Compound, Space group, System, Functional, Remark, Result
zinc-blende GaAs, F-43m, "C on Ga's site, with the pure elements as reservoirs", r2SCAN with HSE06 band edges, not checked against measurements, defect formation energy at mid-gap 4.95 eV; thermodynamically stable charge state at EF = E_VBM + Eg/2 1 e
non-crystalline Ga-Zn oxide of metal composition Ga:Zn = 5:1, -, "O atom (bonded to 3 Ga; to 2 Ga without the defect; 3.59 Å from the defect) at an O vacancy holding one H (charge -1; as H on metal; the missing O was bonded to 3 Ga; nearest metals Ga at 1.6 Å, Ga at 1.8 Å, Ga at 2.1 Å, Ga at 3.4 Å and Ga at 3.4 Å)", DFT (r2SCAN), "such values missed their lab check; a learned potential made the glass; metals trap two of the electrons, and in HSE06 such forms are almost never as stable as charge +1", ¹⁷O quadrupole coupling C_Q (eQV_zz/h) 5.18 MHz; EFG asymmetry parameter η 0.65
wurtzite GaN with Y on 4.17% of the cation sites, -, "stress-free, one quasi-random Ga46Y2N48 cell, uniform polarization reversal through the layered hexagonal structure", DFT (r2SCAN), the same calculation in r2SCAN+rVV10 missed its lab check; real films switch at far lower fields, "ideal coercive field from the steepest point of the switching energy profile, forward 37.3 MV/cm; intrinsic coercive field from the maximum slope of the switching path, backward 37.3 MV/cm"
amorphous SiO₂ with 4.1 OH/nm², -, "reaction [C4H9O3P]H* + Hf(MeCp)2Me(OMe) → [C4H9O3P]Hf(MeCp)2(OMe)* + CH4 (Hf(MeCp)2Me(OMe) = methoxo(methyl)bis(methylcyclopentadienyl)hafnium) at a full inhibitor layer of butylphosphonic acid (bound by BuPO3H2 + OH* → PC4H10O3* + H2O; 3.4 per nm²), 1.45 nm² cell", HSE06-D3(BJ)//r2SCAN+rVV10, not checked against measurements; a spectator ligand has slipped on or left its metal; one patch of a glass that a learned potential made; the separated products may be too high; the slab has a lower form, reaction energy from the separated reactants to the separated products -1.13 eV
gaseous HfCp2H, -, name: bis(cyclopentadienyl)hydridohafnium, ωB97M-V without VV10//ωB97X-D3(BJ), not checked against measurements, "α_iso (static, electronic) 21.5 Å^3"
monoclinic GaAl₇N₈, Cm, "Ru incorporated on the Al sublattice (Ru_{Al}), an ordered alloy, on the 4b site with 4 N neighbours at a mean 1.89 Å", r2SCAN with HSE06 band edges, -, lower limit of the stable charge states -2 e
acid dissociation [Cu(NH₂OH)(H₂O)₃]⁺ ⇌ [Cu(NH₂OH)(OH)] + 2 H₂O + H⁺ in water, -, "ligand, in any protonation state: hydroxylamine", ωB97M-V/SMD//B3LYP-D4 with no outer waters and a literature proton hydration energy, this method missed its lab check; the method's mean absolute error on like measurements is 4.1 log units, pK_a at 25 °C 5.1; ΔG°_rxn(25 °C) 29.0 kJ mol⁻¹
hydroxyl-covered monoclinic HfO₂(-111) with OH densities of 2.3 nm⁻² (terminal) and 2.3 nm⁻² (bridging), -, "P atom (in C4H10O3P; bonded to 3 O and C) of reacted BuPO3H2 (split into C4H10O3P (on Hf) and H (on O)), coverage 0.76 per nm²", r2SCAN ΔSCF on r2SCAN+rVV10 geometries, "its lab check passed, but had no case like this; other products may be lower", "P 2p3/2 BE (vs. E_vac of the adsorbate-free surface, one-point calibration to experiment) 138.36 eV"